Simulation summary

| formula | system | functional | remark | thermodynamic threshold energy at 0 K [eV] |
|---|---|---|---|---|
| dissociative electron attachment to gas-phase TeO(OH) producing TeO⁻ and OH | - | ωB97M-V//ωB97X-D3(BJ) | not checked against measurements | 0.99 |
| gas-phase dissociative ionization e⁻ + AlH(NHtBu) → AlH⁺ + NHtBu + 2 e⁻ | - | B2GP-PLYP-D3(BJ)//ωB97X-D3(BJ) | not checked against measurements | 10.98 |
| formation of the ZrClI⁺/Cl⁻ ion pair in electron collisions with free ZrCl2I molecules | - | PBE0-D3(BJ)//ωB97X-D3(BJ) | not checked against measurements | 8.75 |
| gas-phase dissociative ionization e⁻ + SnH3(NHMe) → SnH3 + NHMe⁺ (rearranged) + 2 e⁻ | - | r²SCAN-D4//ωB97X-D3(BJ) | not checked against measurements | 8.73 |
| gas-phase reaction e + CHFBr2 → CHFBr + Br⁺ + 2e | - | B2GP-PLYP-D3(BJ)//ωB97X-D3(BJ) | this method's mean absolute error is over its lab check's limit | 14.36 |
| gas-phase dissociative electron attachment e⁻ + P(tBu)Cl2 → PCl2⁻ + tBu | - | B2GP-PLYP-D3(BJ)//ωB97X-D3(BJ) | not checked against measurements | 1.20 |
| reaction V(O)H3(g) + e⁻ → V(O)H2⁺(g, rearranged) + H⁻(g) + e⁻ | - | CCSD(T)//ωB97X-D3(BJ) | not checked against measurements; some of this molecule's thresholds have a large triples correction | 9.00 |
| gas-phase dissociative ionization e⁻ + Ti(NEt2) → Ti + NEt2⁺ (rearranged) + 2 e⁻ | - | PBE0-D3(BJ)//ωB97X-D3(BJ) | not checked against measurements; a ground state's spin is unsure | 8.25 |
| e + CoCl2(OH2) → H2O + CoCl2+ + 2e (dissociative ionization, gas phase) | - | PBE0-D3(BJ)//ωB97X-D3(BJ) | not checked against measurements | 11.08 |
| gas-phase ion-pair formation e⁻ + Ru(dmbd)(CO)3 → Ru(dmbd)(CO)2⁻ + CO⁺ + e⁻ | dmbd: 2,3-dimethylbutadiene | ωB97M-V//ωB97X-D3(BJ) | not checked against measurements | 14.72 |
| gas-phase ion-pair formation e⁻ + TeCl(NEtMe) → Te(NEtMe)⁺ + Cl⁻ + e⁻ | - | B2GP-PLYP-D3(BJ)//ωB97X-D3(BJ) | not checked against measurements; a ground state's spin is unsure | 6.47 |
| the gas-phase ion-pair formation e⁻ + Sb(NH2)2 → Sb(NH2)⁺ + NH2⁻ + e⁻ | - | B2GP-PLYP-D3(BJ)//ωB97X-D3(BJ) | not checked against measurements | 9.20 |
| gas-phase reaction e + WOF4(AsH3) → WF4(AsH3) + O⁺ + 2e | - | ωB97M-V//ωB97X-D3(BJ) | not checked against measurements | 20.75 |
| gas-phase dissociative ionization e⁻ + Ni(NMe2) → Ni⁺ + NMe2 + 2 e⁻ | - | r²SCAN-D4//ωB97X-D3(BJ) | not checked against measurements; the double hybrid and the other functionals disagree | 10.63 |
| e + MoO2(OH) → OH + MoO2+ + 2e (dissociative ionization, gas phase) | - | r²SCAN-D4//ωB97X-D3(BJ) | not checked against measurements | 13.51 |
| gas-phase dissociative electron attachment e⁻ + HfCl2(OiPr) → HfCl(OiPr) + Cl⁻ | - | B2GP-PLYP-D3(BJ)//ωB97X-D3(BJ) | not checked against measurements; the spin-orbit correction may lower a closed shell slightly too much | 1.59 |
| gas-phase dissociative ionization e⁻ + MoCpCl(CO)2 → MoCl(CO)2⁺ + Cp + 2 e⁻ | - | ωB97M-V//ωB97X-D3(BJ) | not checked against measurements; a ground state's spin is unsure | 11.77 |
| gas-phase dissociative ionization e⁻ + BH2(iPr) → BH2 + iPr⁺ + 2 e⁻ | - | CCSD(T)//ωB97X-D3(BJ) | not checked against measurements | 11.59 |
| gas-phase dissociative ionization e⁻ + SiCl3(StBu) → SiCl2(StBu) + Cl⁺ + 2 e⁻ | - | ωB97M-V//ωB97X-D3(BJ) | not checked against measurements | 17.67 |
| the gas-phase dissociative electron attachment e⁻ + PHF → PH + F⁻ | - | ωB97M-V//ωB97X-D3(BJ) | not checked against measurements | 1.44 |
| formation of the CHClI⁺/F⁻ ion pair in electron collisions with free CHFClI molecules | - | PBE0-D3(BJ)//ωB97X-D3(BJ) | not checked against measurements | 9.23 |
| gas-phase ion-pair formation e⁻ + TeCl(SMe) → TeCl⁻ + SMe⁺ + e⁻ | - | PBE0-D3(BJ)//ωB97X-D3(BJ) | not checked against measurements | 9.10 |
| the gas-phase dissociative ionization e⁻ + ZnCl(dmp) → Zn(dmp)⁺ + Cl + 2 e⁻ | dmp: 3-dimethylaminopropyl | PBE0-D3(BJ)//ωB97X-D3(BJ) | not checked against measurements | 10.51 |
| gas-phase negative ion formation via e⁻ + CF3COOH → CF2C(O)OH⁻ + F | parent molecule: trifluoroacetic acid | ωB97M-V//ωB97X-D3(BJ) | not checked against measurements | 3.30 |